Rb2TcBr2I4(0 0 1) slab (space group C2/m), 18.9 Å thick film | PBEsol (remark: doubtful: a label or description may not fit the structure that was computed) | workfunction 5.12 eV
Cs2KIrO6 (space group Fm-3m) | r2SCAN | unit-cell parameter a 8.988 angstrom
Sr2AgGa (space group P4/mmm), (110) surface, 13.5 Å film | r2SCAN (remark: doubtful) | DOS within ~0.2 eV of EF 0.793 states/eV per atom
Pt3SSe3Te2 (space group Cm), neutral Pt vacancy (next to 5 Se and 1 Te), 27-atom cell | r²SCAN+D3(BJ) (remark: doubtful: the average over energy may be far from the value at the Fermi level itself, and can even change the other way) | DOS within ~0.4 eV of EF 0.237 states/eV per atom
La2YIn3SeS5 (space group Cm) | HSE06 | ρ 4.631 g cm⁻³ | mean nearest-neighbor separation 2.888 angstrom | unit-cell parameter a 7.255 angstrom | length of lattice vector b 12.52 angstrom | lattice parameter c 7.877 angstrom | β (conventional cell) 107.6 deg
Pd4Cu3Sn2(1 0 0) slab (space group C2/m), 8.0 Å thick film | r2SCAN | mean nearest-neighbor separation 2.598 angstrom | film thickness measured between the outermost atomic centers 6.782 angstrom | minimum nearest-neighbour distance 2.403 angstrom
Pb2GeTeSe2 (space group C2/m) | r2SCAN | mixing energy relative to Pb2GeTe3 and Pb2GeSe3 in the Immm structure 7.138 meV atom⁻¹
Pt9NiSi5 (space group I-4m2), neutral platinum-site vacancy (site 1 of 5), simulation box of 30 atoms | HSE06 | DOS within ~0.4 eV of EF 0.259 states/eV per atom
HfSnS4 (space group P3m1) | r²SCAN+D3(BJ) | calculated largest energy gap near the Fermi level 1.432 eV | calculated E_LUMO − E_HOMO 1.432 eV
Te2Se (space group P63mc), sheet, 1 layer | r²SCAN+D4 | directionally averaged hole effective mass (harmonic mean) 0.622 m_e
ordered AlP0.4Sb0.6 (space group I-4m2), oxygen substituting for phosphorus, 1 out of 10 | HSE06 (remark: doubtful: the result may have an error that comes from the set-up or the analysis) | max. atomic spin moment ms 0.109 μB
λ-manganese dioxide, neutral manganese-site vacancy, simulation box of 24 atoms | LDA (remark: not the ground state) | total magnetic moment per cell 17 μB | max. atomic spin moment ms 2.874 μB
Ca3Hg2As2P2 (space group Cm) | LDA | calculated E_gap 0.00 eV
Hf3Zr2C3N2 (space group Cm) | HSE06 (remark: doubtful: the k-mesh, or the interpolation on it, may be too coarse) | DOS within ~0.4 eV of EF 0.182 states/eV per atom
HfZr4Ag (space group P4/mmm), neutral interstitial carbon, 24-atom host supercell, chemical potentials taken from the elemental phases | r²SCAN+rVV10+SOC | defect formation enthalpy ΔHf -2.00 eV
Hf2Nb2CN3(1 1 0) slab (space group P2/m), 8.0 Å thick film | HISS | DOS within ~0.2 eV of EF 0.256 states/eV per atom
HfTiNiSi2 (space group I-4m2), scandium substituting for hafnium, 1 out of 5 | r2SCAN | unit-cell parameter a 3.809 angstrom | lattice parameter c 10.55 angstrom | average distance from the impurity site to the 16 nearest atoms 3.092 angstrom | ΔV_atom/V_atom 0.517 %
ordered Sr0.5Ca0.5TiN2 (space group P4mm), sulfur substituting for nitrogen (site 3 of 3), 1 out of 16 | HSE06 | calculated largest energy gap near the Fermi level 1.822 eV | calculated E_LUMO − E_HOMO 0.000 eV
Y2Cu2Ga (space group Cmmm) | SevenNet-l3i5 (machine-learned potential) | isotropic shear modulus μ (Hill approximation) 20.20 GPa | VRH-averaged elastic modulus E 54.83 GPa | Voigt-Reuss-Hill Poisson ratio ν_VRH 0.357 | isotropic aggregate VP 3.827 km s⁻¹ | polycrystalline transverse sound velocity 1.804 km s⁻¹ | Debye characteristic temperature from elastic data 222.5 K
galena (PbS) (space group Fm-3m), Re substituting for Pb, 1 in 16 | r2SCAN | max. atomic spin moment ms 2.699 μB
Sc2Pd9Te (space group P4/mmm) | HSE06 | DOS within ~0.4 eV of EF 0.364 states/eV per atom
CuAg3Al4O8 (space group R-3m) | PBEsol | me* 0.54 m_e
half-Heusler TiPtGe, zirconium substituting for platinum, 1 out of 8 | HSE06 (remark: doubtful: the k-mesh, or the interpolation on it, may be too coarse) | calculated E_LUMO − E_HOMO 0.113 eV
Ba4CaSn3O12 (space group Im-3m), neutral oxygen-site vacancy (next to 1 Ca and 1 Sn), simulation box of 40 atoms | OFR2 | DOS within ~0.4 eV of EF 0.613 states/eV per atom
Mg3In2Ga, thin (010)-oriented layer, t_film ≈ 14 Å, surface ∥ parent {110}_tet, Ge replacing the outermost Ga | HSE06 (remark: doubtful) | DOS within ~0.2 eV of EF 0.320 states/eV per atom
Cd2ZnWO6 (space group P2_1/c) | HSE06 | formation energy from the elements -1.58 eV per atom
Ti2AgAl3 (space group R-3m), Sn substituting for Al, 1 in 12 | r2SCAN | DOS within ~0.4 eV of EF 0.546 states/eV per atom | electron spin polarization in an energy window around EF -34.18 % | total magnetic moment per cell 6.393 μB | max. atomic spin moment ms 0.857 μB
Ba2MgSeO6 (space group Fm-3m) | r2SCAN | formation energy from the elements -2.24 eV per atom
Pb4SnTe5(1 1 0) slab (space group I4/mmm), 9.6 Å thick film | PBEsol | γ_surf 0.27 J/m2
indium phosphide(0 0 1) slab (space group P4_2/mnm), 14.6 Å thick film | HISS | calculated minimum direct energy gap 1.782 eV [experiment: bulk InP (sphalerite, F-43m): band gap 1.35 eV (at Γ)]
TiGeTe6 (space group C2/m) | MS1 (remark: doubtful: it includes the strain energy of another functional's geometry) | formation energy from the elements -0.32 eV per atom
BaZnTiSe4, (100) film, about 12 Å thick (on the ordered crystal's own axes) | WC | IP 5.80 eV